- NbPo2H (R3m), sheet, 2 layers: rVV10 EA 3.78 eV